LAK on r2SCAN geometries run on low-density non-crystalline InGaZnO4 (mass density 4.75 g/cm³), Zn atom (bonded to 3 O; 3.31 Å from the defect) at an O vacancy (charge +2; the missing O was bonded to 1 In and 1 Ga; nearest metals In at 2.4 Å, Ga at 2.5 Å, In at 3.0 Å, Ga at 3.3 Å and Zn at 3.3 Å) (remark: such values missed their lab check; a learned potential made the glass; includes a lasting rearrangement of the glass) finished: quadrupole coupling C_Q of ⁶⁷Zn = 48.9 MHz
r2SCAN+rVV10 run on Mo_4 cluster on α-cristobalite SiO2(101) (4.9 Si-H/nm²), most stable configuration found, no reaction with the surface (remark: this method missed its lab check; rests on an intact structure that is metastable against reacting with the surface; the heaped form may be barely stable, or a saddle) finished: binding energy per atom against isolated adatoms (positive if bound) = 2.12 eV, energy to detach one atom as an isolated adatom = 4.16 eV, energy per atom relative to the bulk metal = 3.63 eV, binding energy per atom against free atoms (positive if bound) = 2.36 eV, energy to split into adsorbed clusters of 2 and 2 atoms = 3.39 eV
DFT-PBEsol run on orthorhombic La4Al5Br2 in Cmmm, relaxed using the r2SCAN functional, c the shortest axis and b the longest finished: ballistic conductance per area (across the (111) plane) = 0.203 ×10¹⁵ S/m²
r2SCAN+rVV10 on rescaled rev-vdW-DF2 geometries run on substitutional S atom in the topmost atomic layer of the stepped Rh(211) surface (remark: the same calculation in rev-vdW-DF2 missed its lab check on pure metals; the slab may have a lower magnetic state) finished: substitution energy (S taken from gaseous H2S minus H2, Rh returned to solid Rh) = -1.98 eV
PBE0-D3(BJ)/SMD//B3LYP-D4 run on reaction Br2 + Ga(OH)2(PH2)(H2O) → PH2Br + GaBr(OH)2(H2O) in aqueous solution, 1 M undissociated species in pure water, implicit solvent only (remark: checked against only a few measurements) finished: Gibbs energy of reaction at 25 °C = -201.0 kJ/mol
ωB97X-D3(BJ) run on gas-phase protolysis Ir(MeCp)(chd) + N2H4 → Ir(NH2NH)(chd) + MeCpH, MeCpH: 1-methylcyclopentadiene, chd: 1,3-cyclohexadiene finished: reaction entropy at 298 K and 1 bar = 24.0 J/(mol K), zero-point contribution to the reaction enthalpy = -3.5 kJ/mol
one-shot HSE06 on r2SCAN+rVV10 orbitals and geometries run on polar o-phase (Pca21) HfO2 (100) film with 6 layers of metal ions and vacuum on both sides, bulk P along [001], NH3 surface density of 2 per 25 Å² on each of the two faces (remark: not checked against measurements; it may have no barrier to the lower form; sensitive to the arrangement of H; only metastable; the k-mesh can miss a band edge) finished: electron affinity (from the bulk band edge, mean of both faces) = -0.76 eV
rev-vdW-DF2//r2SCAN+rVV10 run on fluorinated α-Al2O3(0001), θ(F) = 10.2 nm⁻², reaction Al* + 3 F* + 3 SiH4(g) → Al vacancy + AlH3(g) + 3 SiH3F(g) at a top Al atom (originally bonded to 3 F and 3 O), for a reconstructed variant of the surface, lateral cell area 1.37 nm² (remark: r2SCAN+rVV10 missed its lab check on which materials etch; the starting site has a lower form; the surface has many rebuilt forms, and lower ones may exist) finished: overall reaction energy per atom removed = 5.83 eV
DFT-HSE06 run on rutile SnO2 in P42/mnm, F atom occupying an O lattice site finished: distance from the F atom to its nearest neighbour, Sn (charge +1) = 2.20 Å, displacement of the F atom from the lattice site (charge +1) = 0.02 Å
r2SCAN+rVV10 run on m-HfO2 (space group P21/c) with uncompensated oxygen vacancies at 1.56% of oxygen sites, Hf32O63 periodic cell, no epitaxial constraint, relaxed lattice (remark: not checked against measurements) finished: mean static permittivity (at fixed strain) = 17.3, mean optical permittivity = 4.73, lowest principal static permittivity (at fixed strain) = 14.1, middle principal static permittivity (at fixed strain) = 18.1, highest principal static permittivity (at fixed strain) = 19.9
LAK on r2SCAN+rVV10 geometries run on 2H-MoSe2 (P63/mmc) with As on 1% of the Se sites (3.2×10²⁰ cm⁻³), bulk layered crystal, periodic array of neutral dopants, at the undoped r2SCAN+rVV10 lattice, no spin-orbit coupling (remark: not checked against measurements) finished: Fermi level below the valence band edge = 0.160 eV, Fermi level below the conduction band edge = 1.192 eV
PBE0-D3(BJ) run on gas-phase reaction [PbH2]2 → 2 PbH2 (remark: not checked against measurements) finished: dissociation enthalpy at 298 K = 145.3 kJ/mol, reaction entropy at 298 K and 1 bar = 149 J/(mol K)
RPBE ΔSCF on r2SCAN+rVV10 geometries run on bare Cu(111), O atom (in O2; bonded to O, and to 2 Cu of the surface) of reacted O3 (split into O2 (on Cu) and O (on Cu)), coverage 1.14 per nm² (remark: other products may be lower) finished: core-level O 1s binding energy (from the Fermi level, calibrated to one measured line) = 530.51 eV
harmonic transition-state theory on r2SCAN+rVV10//rev-vdW-DF2 run on HCOOH* → CHOH* + O* on ethylbenzene-precovered Mo(110) (1.7 molecules/nm²), 1.75 nm² cell, PhEt: ethylbenzene (remark: the same calculation in rev-vdW-DF2 missed its lab check on clean surfaces' barriers; the search may have missed a lower arrangement of the layer) finished: log10 of the forward rate constant in s⁻¹ (200 °C) = 7.6, log10 of the forward rate constant in s⁻¹ (300 °C) = 8.6, log10 of the forward rate constant in s⁻¹ (400 °C) = 9.3, log10 of the backward rate constant in s⁻¹ (300 °C, per site at unit coverages) = -2.6
rev-vdW-DF2 run on Sc(CH3C(CH2)CH3)Br2 adsorbed on a (111)-oriented Al3Sc substrate with a mixed Al/Sc terminating layer finished: net Bader charge on the adsorbate = -0.01 e, work function change on adsorption (one adsorbate per 1.16 nm²) = -0.66 eV, highest harmonic wavenumber of the adsorbate = 3078 cm-1
DD-r2SCAN run on AlN, Cr atom occupying an Al lattice site, most stable configuration of each charge state (remark: not checked against measurements) finished: transition level above valence band (+1/0) = 2.80 eV, pressure coefficient of the transition level's height above the valence band (+1/0) = 14 meV/GPa, pressure coefficient of the transition level's depth below the conduction band (+1/0) = 30 meV/GPa
transition-state theory on r2SCAN+rVV10 run on amorphous Si3N4 with 4.3×10¹⁴ cm⁻² NH2 and 4.3×10¹⁴ cm⁻² NH, tricarbonyl(cycloheptatriene)molybdenum adsorbed on a full inhibitor layer of butanal (bound by butanal → C4H8O*; 0.9 per nm²), A = 1.16 nm² per cell (remark: not checked against measurements; one patch of a glass that a learned potential made; the slab has a lower form; with estimated vibrations) finished: Arrhenius activation energy of molecular desorption (250 °C) = 0.81 eV, log10 of the prefactor of molecular desorption in s⁻¹ (250 °C) = 17.9, log10 of the rate constant of molecular desorption in s⁻¹ (150 °C) = 8.3, log10 of the rate constant of molecular desorption in s⁻¹ (250 °C) = 10.1, log10 of the rate constant of molecular desorption in s⁻¹ (350 °C) = 11.4
CCSD(T)//ωB97X-D3(BJ) run on dissociative electron attachment to gas-phase InHCl yielding InH⁻ + Cl (remark: not checked against measurements) finished: thermochemical threshold energy at 0 K = 2.32 eV
scalar-relativistic LDA run on free pair of neutral silicon and calcium atoms, lowest-energy state found, classical scattering from the repulsive branch, as a function of c.m. collision energy (remark: not checked against measurements) finished: momentum-transfer cross section (at 100 eV) = 3.29 Å², momentum-transfer cross section (at 300 eV) = 1.83 Å², momentum-transfer cross section (at 1000 eV) = 0.786 Å², momentum-transfer cross section (at 3000 eV) = 0.342 Å²
ωB97M-V//ωB97X-D3(BJ) run on gaseous TaFCl3, name: trichlorofluorotantalum finished: Ta 5d share of the orbital emptied by vertical ionization = 65 %, Cl 3p share of the orbital emptied by vertical ionization = 20 %, Ta 6s share of the orbital emptied by vertical ionization = 6 %, share of the orbital emptied by vertical ionization that lies outside the free atoms' occupied shells = 6 %, root-mean-square radius of the orbital emptied by vertical ionization = 1.6 Å
PBEsol ΔSCF on r2SCAN+rVV10 geometries run on gaseous tetrakis(ethylmethylamido)tin (Sn(NEtMe)4), Sn atom (bonded to 4 N), molecule in isolation (remark: its calibration, in a metal, may not carry over) finished: core-level Sn 3d5/2 binding energy (from the vacuum level, calibrated to one measured line) = 491.24 eV
HISS run on interstitial H near the interface of SiO2 on the polar faces of 4H-SiC, 0.3 Å into the amorphous SiO2 from interface 2, the C face, (000-1), of 4H-SiC against SiO2, bonded to 1 C + 1 Si at charge +1, bonded to 1 Si at charge -1 (remark: one site in one model; not converged with the cell's size; its depth differs with its charge; the same calculation in HSE06 missed its lab check) finished: effective correlation energy U (charge 0) = 0.56 eV
LAK on r2SCAN geometries run on amorphous phase of In-Ga-Zn-O with 1:3:2 cation stoichiometry, Ga atom (bonded to 4 O; 2.82 Å from the defect) at interstitial H (charge -1; as H on metal; nearest metals Zn at 1.7 Å, In at 1.8 Å, Ga at 2.8 Å, In at 3.2 Å and Zn at 3.2 Å) (remark: such values missed their lab check; a learned potential made the glass; the structure isn't a minimum in HSE06; usually not the lowest form at this charge; the sign means little, as η is near 1) finished: quadrupole coupling C_Q of ⁷¹Ga = -10.1 MHz
r2SCAN+rVV10 run on rock salt GaN with compensating vacancies on 4.17% of the cation sites and compensating vacancies on 4.17% of the N sites, Ga46N46 periodic cell, no epitaxial constraint, relaxed lattice finished: effective coordination number of Ga = 5.4, mean bond length of Ga = 2.074 Å, effective coordination number of N = 5.3, mean bond length of N = 2.074 Å